Simulation summary

Compound  Space group  Case  Method  Mean distance to the closest neighbouring atom [Å]  Slab thickness d between the centres of the outermost atoms [Å]  Shortest interatomic distance [Å]
BeHg2Zn  P21  (001) surface, 12.6 Å film  GGA-PBEsol  2.390  12.12  2.321
ordered Cd<sub>0.5</sub>Hg<sub>0.5</sub>S(100) surface  Pca2<sub>1</sub>, no. 29  film 7.2 angstroms in thickness  r²SCAN  2.460  5.463  2.411
rock-salt InN  Fm-3m  (001) surface, 18.6 Å film  GGA-PBEsol  2.315  16.26  2.302
LuRuB<sub>4</sub>(010) surface  Pbam, no. 55  film 11.4 angstroms in thickness  GGA-PBE  1.952  9.877  1.711
B2 nickel monoaluminide(110) surface  -  film 6.1 angstroms in thickness  GGA-PBEsol  2.434  4.202  2.384
MnSbS<sub>2</sub>Br(010) surface  C2/m, no. 12  film 5.7 angstroms in thickness  GGA-PBEsol  2.437  3.890  2.358
HfZrN2  I41/amd  (001) surface, 6.8 Å film  GGA-PBEsol  2.196  4.750  2.102
ordered In<sub>0.6</sub>Al<sub>0.4</sub>P(11-20) surface  R3m, no. 160  film 6.1 angstroms in thickness  GGA-PBE  2.454  4.739  2.329